Calculated properties

| Crystal | Space group | System | Method | Remark | Result |
|---|---|---|---|---|---|
| AgCdInS3 | Cm | - | r2SCAN+rVV10 | - | lattice thermal conductivity in its best direction at 300 K by the Boltzmann equation in r2SCAN 1.50 W/(m K) |
| irarsite (IrAsS) | No. 198 | temperature: 300 | Boltzmann equation in the hybrid HSE06 | - | mean lattice thermal conductivity at 300 K by the Boltzmann equation in HSE06 46.33 W/(m K); lattice thermal conductivity in its worst direction at 300 K by the Boltzmann equation in HSE06 46.33 W/(m K); ratio of the best direction's lattice thermal conductivity to the worst's at 300 K by the Boltzmann equation in HSE06 1.00; mean width of the phonons, as a share of their frequency, at 300 K by the Boltzmann equation in HSE06 0.16 %; share of the lattice thermal conductivity that is tunnelling between modes at 300 K by the Boltzmann equation in HSE06 0.12 % |
| CdAcPO | No. 166 | - | r2SCAN meta-GGA | - | volume 22.4 Å³ per atom |
| DyNaS₂ | No. 166 | - | an independent-particle absorption spectrum (r2SCAN+rVV10, shifted to HSE06's gap) | 4f levels left out | calculated height of the onset of absorption above the band gap 0.90 eV; birefringence at 589 nm 0.138; refractive index at 589 nm 2.33 |